crystal & symmetry & case & theory & remark & result \\
\hline
GeMg$_{4}$Mn$_{4}$Si$_{3}$ & I4mm & [110] axis strained uniaxially by +0.5% & HSE & not the ground state & calculated electronic band gap 0.00 eV \\
AlAsInP & R3m & under an applied pressure of 2 GPa & r²SCAN & - & ΔV/V$_{0}$ -2.592 % \\
Mg$_{3}$PbSSe$_{2}$Te & Cm & - & HLE17 & - & calculated E$_{g}$^dir 2.885 eV \\
BiF$_{4}$Fr$_{2}$H$_{2}$Na & I4/mmm & - & HSE & - & calculated E$_{g}$^dir 3.304 eV; direction-averaged hole mass m$_{h}$ (harmonic mean) 1.296 m_e; G$_{H}$ 14.28 GPa; Young's modulus (Voigt–Reuss–Hill average) 36.13 GPa; elastic constant C$_{11}$ 51.72 GPa; elastic constant C$_{12}$ 15.59 GPa \\
Hf2Nb2Zn & I4/mmm & - & PET-OMat-S (machine-learned potential) & - & elastic constant C$_{44}$ 40.44 GPa; ν$_{VRH}$ 0.346; longitudinal sound speed in the polycrystalline material 4.106 km s⁻¹; transverse wave speed c$_{T}$ in a polycrystalline solid 1.990 km s⁻¹; Debye temperature (elastic) 249.3 K \\
Au$_{2}$BBaP & I4mm & - & GGA-PBEsol & - & lowest Γ-point phonon frequency excluding acoustic modes (imaginary reported as negative) 34.95 cm-1 \\
O & P4$_{2}$/mnm & under an applied pressure of 4.5 GPa & r²SCAN+D3(BJ)-ATM & - & average volume per atom 12.8 Å3/atom \\
AlNiO$_{3}$ & R$\bar{3}$ & - & r²SCAN & - & net spin moment 0.20 Bohr magnetons per atom \\